DFT results

- double perovskite Sr2CoReO6, (100) facet, 8.4 Å film: PBE+U (remark: not the ground state; doubtful) maximum atom-resolved spin moment 2.617 μB
- ordered Al0.75In0.25Te0.25Se0.375S0.375 (P3m1, no. 156): PBE+D3(BJ) volume per atom 25.9 A^3/atom
- ordered Ta1.5Nb0.5O5 (Pm, no. 6), neutral missing O atom (site 3 of 10), 28-atom cell: LDA calculated largest energy gap near the Fermi level 2.632 eV, calculated ε(lowest unoccupied) − ε(highest occupied) 0.000 eV
- diiridium phosphide (Fm-3m, no. 225), Se at the P position, 1 in 8: MS2 D(E) averaged from about 0.4 eV below to about 0.4 eV above E_F 0.322 states/eV per atom
- ordered In0.5Ga0.25Al0.25N (I-4, no. 82): PBEsol lattice parameter along the a axis 4.733 Å, lattice parameter c 9.275 Å
- IrPtSi2 (P21/m), (010) surface, 7.1 Å film: PBE workfunction 4.87 eV
- Y2InN3 (Immm, no. 71), neutral missing Y atom, 30-atom cell, from the pure elements: WC (remark: doubtful: it includes the strain energy of another functional's geometry) formation energy 9.14 eV
- Zn2Sn2GeO8 (C2/m, no. 12), (100) facet, 5.2 Å film: MACE-MPA-0 (machine-learned potential) surface energy 0.27 J/m²
- magnesium metastannate, (0001)-oriented film, about 10 Å thick, with Cd for the outermost Mg: revPBE+D3 electron affinity 3.46 eV
- ordered PtS0.4Se1.6 (P-3m1, no. 164), Cl at the Se position (site 2 of 4), 1 in 32: PBE+D3(BJ) energy of substitution 0.44 eV
- RuNiAl6 (P-6m2, no. 187), neutral missing Al atom (next to 3 Ru), 32-atom cell, from the pure elements: SevenNet-l3i5 (machine-learned potential) formation energy 1.27 eV
- khatyrkite (Al2Cu), (100) facet, 5.9 Å film: LDA D(E) averaged from about 0.2 eV below to about 0.2 eV above E_F 0.397 states/eV per atom
- magnesium metasilicate (R32, no. 155), neutral missing Mg atom, 40-atom cell, from the pure elements: SevenNet-l3i5 (machine-learned potential) formation energy 7.24 eV
- lithium cuprate (Immm, no. 71), (010) facet, 3.7 Å film: PBE (remark: doubtful: it includes the strain energy of another functional's geometry) surface energy 0.61 J/m²
- Ba2LaSbO6 (R-3, no. 148), Mg at the La position, 1 in 4: PBE (remark: doubtful: it includes the strain energy of another functional's geometry) energy of substitution 4.51 eV
- CoCu (P-6m2, no. 187), (11-20) facet, 3.7 Å film: vdW-DF-cx workfunction 4.41 eV
- Nb2VCN2 (I4/mmm), neutral N vacancy, 30-atom cell, from the pure elements: PBE formation energy 1.53 eV
- TiSnS2Se2 (P2/m, no. 10), 2D slab, 1 layer: PBE+D3(BJ) heat of formation -0.69 eV/atom
- ordered Al0.5In0.5ScO3 (Cm, no. 8): PBEsol (remark: doubtful: the cell and its end members may not have kept one structure) energy of mixing ΔE_mix (reference states: InScO3 and AlScO3, both in space group C2/m) 61.39 meV per atom
- B1 vanadium monocarbide, Nb at the vanadium position, 1 in 16: LDA D(E) averaged from about 0.4 eV below to about 0.4 eV above E_F 0.555 states/eV per atom
- Ir2Pd (I4/mmm, no. 139), In at the Pd position, under -0.8% of biaxial strain in the (001) plane, 20% In: PBEsol lattice parameter along the a axis 2.699 Å, lattice parameter c 11.87 Å, average bond length at the dopant site (12 nearest neighbors) 2.780 Å, relative change in volume per atom 1.891 %
- NbWS2Se2 (Cm, no. 8), 2D slab, 2 layers: optB88-vdW D(E) averaged from about 0.2 eV below to about 0.2 eV above E_F 0.553 states/eV per atom
- MgNi2P (Pnma, no. 62), (100) facet, 9.6 Å film: PBE (remark: doubtful: it includes the strain energy of another functional's geometry) surface energy 1.34 J/m²
- rock-salt ZrN (Fm-3m), (001) surface, 6.9 Å film: PBEsol (remark: doubtful: it includes the strain energy of another functional's geometry) surface energy 1.61 J/m²
- Na2Pt (P63/mmc, no. 194), (10-10) facet, 4.2 Å film: PBE workfunction 2.00 eV
- ordered SnS1.5Se0.5 (Cm, no. 8), 2D slab, 1 layer: MACE-MPA-0+D3(BJ) (machine-learned potential) cleavage energy 0.38 J/m²
- MgIn2Sb (Cm), (010) surface, 8.2 Å film: PBE+D3(BJ) D(E) averaged from about 0.2 eV below to about 0.2 eV above E_F 0.371 states/eV per atom
- barium orthostannate, (001)-oriented film, about 13 Å thick, with Pb for the outermost Ba: rev-vdW-DF2 ionization potential (IP) 5.28 eV
- ilmenite NiTiO3 (R-3): LDA (remark: not the ground state) maximum atom-resolved spin moment 1.466 μB [measured: ordered moment = 2.2 μB (trigonal, for Ni, 4.2 K)]
- WSiC2 (P63mc), neutral Si vacancy, 32-atom cell: PBE average outward relaxation of the first-neighbor shell around the defect 0.223 Å, maximum host-atom displacement 0.368 Å
- AgInSn (P3m1, no. 156): PBEsol softest optical mode frequency at q = 0 (negative if unstable) 60.60 cm⁻¹
- SbGaSe2Te (Cm, no. 8), 2D slab, 1 layer: PBE+D3(BJ) (remark: doubtful) electron affinity 4.29 eV